Calculated properties

r2SCAN run on Zr2CuSb3 (P-4m2), (001) surface, slab: large finished: H adsorption energy (r2SCAN) = -0.28 eV
r2SCAN run on Al₁₆Ru₇Zr₆ (111) (Fm3̄m) finished: H adsorption energy (r2SCAN) = -1.361 eV, DFT-r2SCAN CO adsorption energy = -3.29 eV, r²SCAN adsorption energy difference ΔE_H − ΔE_CO = 1.93 eV
r2SCAN run on Cu₂RhZr (112) (I4/mmm) finished: H adsorption energy (r2SCAN) = -0.76 eV
r2SCAN run on Ir₃Zn (0001) (P6₃/mmc) finished: H adsorption energy (r2SCAN) = -0.55 eV